First-principles data

V2Mn4GeSi (P4/mmm), P4/mmm order with 67% unlike pairs / r2SCAN+rVV10 (remark: doubtful) / density of states within about 0.4 eV of the Fermi level 0.545 states/eV per atom / spin polarisation near the Fermi level -78.46 % / largest spin moment on one atom 0.990 μB
C10H6S2 (P-1) / r2SCAN+D3(BJ)-ATM / formation energy -0.01 eV/atom
coesite (silica), -2% biaxial strain in the (100) plane / SevenNet-0 (machine-learned potential) / energy relative to the unstrained cell 6.128 meV/atom / mean in-plane stress, positive in tension -4.180 GPa
HfZr2S3Se3 (R3) / HSE06+D3(BJ) / calculated smallest direct gap 2.089 eV
Mn2Cl2BrI (R3m), -0.5% uniaxial strain along [0001] / r2SCAN+rVV10 / lattice constant a 3.851 Å / lattice constant c 36.63 Å / density 4.104 g/cm³ / mean distance to the nearest neighbour 2.639 Å / shortest distance from I to its first shell of neighbours 2.850 Å / longest distance from I to its first shell of neighbours 2.850 Å
Hf2GaC (R3m) / DFT-PBEsol / volume 15.9 Å³/atom
Pd6InGe (Fmmm) / DFT-PBEsol / formation energy -0.32 eV/atom
MnAu2Ag6 (P-1), +2% uniaxial strain along [100], other dimensions held / v2-sregTM / magnetic moment 0.48 μB/atom
ScHfGa (P4/nmm) / PET-MAD-S 1.6 (machine-learned potential) / bulk modulus 76 GPa
Mg4Zn4S7Se (P3m1), +1.5% biaxial strain in the (10-10) plane / DFT-r2SCAN / energy relative to the unstrained cell 3.194 meV/atom / mean in-plane stress, positive in tension 1.665 GPa
La2MnIr3P4 (P-4m2) / DFT-HSE06 / density of states within about 0.2 eV of the Fermi level 0.279 states/eV per atom
CrPd2Ag (P4/mmm), at 16 GPa / HSEsol / calculated band gap 0.00 eV
InGa5Te3Se3 (Cm) / r2SCAN+D3(BJ) / shortest distance from Te to its first shell of neighbours 2.633 Å / longest distance from Te to its first shell of neighbours 2.817 Å
C2H6Br5SeTa (Cmc21), +0.8% biaxial strain in the (100) plane / rVV10 / calculated band gap 1.85 eV
Al2SiSe (R-3m) / DFT-PBEsol (remark: without LO-TO splitting) / highest zone-center phonon 311 cm-1
Pt3Al (I4/mmm) / DFT-PBEsol / volume 14.7 Å³/atom